First-principles data

An Y-for-Cd substitution in CdTe (space group P6₄22) was studied in DD-RSH-CAM, where its transition level above valence band (+1/0) equals 1.13 eV and its transition level below conduction band (+1/0) equals 0.00 eV.